DFT results

the reaction AlCl* → Al* + Cl* on Al-terminated θ-CuAl2(001) was studied in rev-vdW-DF2 (remark: this method puts whole depositions too far uphill), where its reaction energy (each species adsorbed separately) equals -0.26 eV.

Within HSE06-D3(BJ)//r2SCAN+rVV10 with a ωB97M-V cluster correction, the reaction SiCl2(g) → SiCl2* (addition to dangling bonds; the Si atom bridges the two sites) at the two atoms of the upper terrace's last dimer (bare Si and bare Si) on otherwise H-terminated Si(001)-(2×1) with rebonded SB steps (surface supercell of 4.73 nm²) (remark: not checked against measurements) is found to have a reaction energy (from the separated reactants to the product) of -2.54 eV.

cubic BaHg (Pm-3m) (cell and coordinates from the r²SCAN meta-GGA) was studied in LAK, where its ballistic conductance per area (across the (001) plane) equals 0.490 ×10¹⁵ S/m², its ballistic conductance per area (across the (110) plane) equals 0.526 ×10¹⁵ S/m² and its ballistic conductance per area (across the (111) plane) equals 0.551 ×10¹⁵ S/m².

the bond scission of adsorbed MoO(CH2CHCHCH2) that gives Mo(CH2CHCHCH2)* and O* on molybdenum (110) was studied in harmonic transition-state theory on optB88-vdW//rev-vdW-DF2 (remark: the same calculation in rev-vdW-DF2 missed its lab check on barriers; close to its periodic image, so may depend on the cell's size; no saddle was found on the path), where its log10 of the forward rate constant in s⁻¹ (200 °C) equals 6.5, its log10 of the forward rate constant in s⁻¹ (300 °C) equals 7.9 and its log10 of the forward rate constant in s⁻¹ (400 °C) equals 8.9.